PtAl2 (space group Fm-3m), (111) surface, outer planes as cut: Al/Pt/Al/Al at depths of 0.0/0.9/1.7/3.4 Å | r²SCAN+rVV10//rev-vdW-DF2 (remark: not checked against measurements) | surface energy σ 1.46 J m-2
rutile (O2Ti), iron substituting for titanium (Fe_Ti), charge +1, spin 3/2, about C2v symmetry, nucleus: Fe with 6 O at 1.77 to 2.04 Å, part of the defect and with the most spin | DD-PBE0 on HSE06 geometries (remark: transition-metal guests' couplings missed their lab check; this charge is never the stable one; the ground state is unsure; the orbital term is left out, and may be large) | isotropic ⁵⁷Fe hyperfine coupling constant A_iso -14.4 MHz | iron-57 axial hyperfine constant (A∥ − A_iso)/2 -0.85 MHz